First-principles data

| formula | symmetry | theory | bulk modulus [GPa] | experimental value |
|---|---|---|---|---|
| Bi2Au2Ca3 | Cmmm | r2SCAN+rVV10 | 52 | - |
| Gd3Sb5O12 | I-43m | DFT-r2SCAN | 68 | - |
| MoTa | Pm-3m | DFT-r2SCAN | 241 | - |
| MnTi | Pm-3m | DFT-r2SCAN | 92 | - |
| CuSm2CsSe4 | Cmcm | r2SCAN+rVV10 | 50 | - |
| FeCuAg2O4 | P2/m | r2SCAN+U | 148 | - |
| CdMg2O3 | P-3m1 | DFT-PBEsol | 151 | - |
| Sn2Hg2Sb3P | C2 | r2SCAN+rVV10 | 48 | - |
| B3 aluminium arsenide | - | r2SCAN+rVV10 | 77 | bulk modulus 77 GPa (zincblende) |
| Ga2Se5 | C2/m | r2SCAN+D4 | 22 | - |
| BaLi2SiS4 | I-42m | r2SCAN+rVV10 | 47 | - |
| Ge2SiAs3 | P-3m1 | r2SCAN+rVV10 | 89 | - |